Computed values

r2SCAN meta-GGA gives tetragonal CsTcO$_4$ a V/N of 21.2 Å3/atom.
DFT (PBEsol) predicts that Mg4 S1 Se6 Te1 Zn4 (Cm, #8) has a V/N of 24.5 Å3/atom.
SOGGA gives Ag5 Lu1 (C2/m, #12) a V/N of 17.7 Å3/atom.
r2SCAN meta-GGA gives Ba1 Mg2 S3 (Immm, #71) a V/N of 23.2 Å3/atom.
MACE-MPA-0 (machine-learned potential) gives Hf1 N2 Nb1 (Pbcm, #57) a V/N of 11.2 Å3/atom.
DFT (PBEsol) predicts that Cr3Al4 (I4/mmm) has a V/N of 13.2 Å3/atom.
DFT (PBEsol) predicts that Hf1 Sr2 Te4 (Pbam, #55) has a V/N of 33.7 Å3/atom.
DFT-LDA predicts that Ag1 Ca1 Cu4 (I$\bar{4}$m2, #119) has a V/N of 14.1 Å3/atom.